Simulation summary

Hg₄SSe₃ (Cm), using the Cd₄SSe₃ cell parameters
functional: PBEsol
average nearest-neighbor distance: 2.578 Å
mean bond length between the Hg site and its 4 nearest neighbours: 2.603 Å

MoWSTe₃ (Pmc2₁), (001) plane strained biaxially by +3%
functional: rev-vdW-DF2
longest Te bond length in the first coordination shell: 2.767 Å
perpendicular strain ε_⊥ along the (001) normal: -1.555 %

SnGeTe2 (R3m)
functional: PBE
calculated E_g (direct): 0.402 eV

SnSi₅C₆ (C2), (100) plane strained biaxially by +1.6%
functional: PBEsol
V/N: 11.4 Å³ per atom